PBEsol+D3(BJ) predicts that CdClI (C2/m) has a shear modulus (VRH average) of 11.29 GPa, a Hill Young's modulus E_H of 29.86 GPa and a ν (Hill average) of 0.323.

PET-OMat-S (machine-learned potential) gives SnSi4C5 (Cm, monoclinic) a shear modulus (VRH average) of 152.9 GPa, a Hill Young's modulus E_H of 359.3 GPa, a ν (Hill average) of 0.175, an empirically predicted hardness H_V of 23.08 GPa, an aggregate compressional wave velocity V_P of 9.608 km/s and a polycrystalline transverse sound velocity of 6.029 km/s.

MACE-MPA-0 (machine-learned potential) predicts that Ru3Mo4 (I4/mmm, tetragonal) (remark: doubtful: it relaxed to a cell whose proportions differ from the given one's by over 8%) has a shear modulus (VRH average) of 34.03 GPa, a Hill Young's modulus E_H of 97.91 GPa, a C11 of 316.3 GPa, a C12 of 264.2 GPa, a C13 of 265.5 GPa and a C33 of 258.8 GPa.

GGA-PBEsol gives MgTaRuIr (F-43m, cubic) a shear modulus (VRH average) of 125.4 GPa, a Hill Young's modulus E_H of 319.4 GPa, a C11 of 394.5 GPa, a C12 of 155.1 GPa, a C44 of 129.3 GPa and a ν (Hill average) of 0.273.

MACE-MPA-0 (machine-learned potential) predicts that CoZn2Ge (P6_3/mmc, hexagonal) has a shear modulus (VRH average) of 59.82 GPa, a Hill Young's modulus E_H of 156.9 GPa, a C11 of 233.4 GPa, a C12 of 124.6 GPa, a C13 of 79.07 GPa and a C33 of 222.0 GPa.

r2SCAN+rVV10 gives HfZrS2Se2 (Cm) a shear modulus (VRH average) of 25.07 GPa, a Hill Young's modulus E_H of 61.12 GPa and a ν (Hill average) of 0.219.

SevenNet-l3i5 (machine-learned potential) predicts that As4Te3 (R-3m, rhombohedral) has a shear modulus (VRH average) of 10.33 GPa, a Hill Young's modulus E_H of 27.00 GPa, a C11 of 61.22 GPa, a C12 of 29.01 GPa, a C13 of 18.56 GPa and a C33 of 16.53 GPa.

MACE-MPA-0+D3(BJ) (machine-learned potential) predicts that SrZrTi2O7 (C2, monoclinic) has a shear modulus (VRH average) of 30.55 GPa, a Hill Young's modulus E_H of 82.94 GPa, a ν (Hill average) of 0.357, an aggregate compressional wave velocity V_P of 5.947 km/s, a polycrystalline transverse sound velocity of 2.802 km/s and a Debye temperature from elastic constants of 380.7 K.

PET-OMat-S (machine-learned potential) gives NiAu5In4 (C2/m) a shear modulus (VRH average) of 18.23 GPa, a Hill Young's modulus E_H of 50.81 GPa, a ν (Hill average) of 0.394, an aggregate compressional wave velocity V_P of 2.971 km/s, a polycrystalline transverse sound velocity of 1.243 km/s and a Debye temperature from elastic constants of 151.3 K.

SevenNet-0 (machine-learned potential) gives Ge4SSeTe2 (C2/m) a shear modulus (VRH average) of 36.16 GPa, a Hill Young's modulus E_H of 90.30 GPa, a ν (Hill average) of 0.249, an aggregate compressional wave velocity V_P of 4.394 km/s, a polycrystalline transverse sound velocity of 2.541 km/s and a Debye temperature from elastic constants of 289.8 K.

PET-OMAD-S (machine-learned potential) predicts that Ca3Zn3Hg (Imm2) has a shear modulus (VRH average) of 16.29 GPa, a Hill Young's modulus E_H of 42.51 GPa, a ν (Hill average) of 0.305, an aggregate compressional wave velocity V_P of 3.378 km/s, a polycrystalline transverse sound velocity of 1.791 km/s and a Debye temperature from elastic constants of 206.2 K.

MACE-MPA-0 (machine-learned potential) predicts that KLaSiSe2S2 (P2_1, monoclinic) has a shear modulus (VRH average) of 10.03 GPa, a Hill Young's modulus E_H of 25.59 GPa, a ν (Hill average) of 0.276, an aggregate compressional wave velocity V_P of 3.038 km/s, a polycrystalline transverse sound velocity of 1.691 km/s and a Debye temperature from elastic constants of 182.6 K.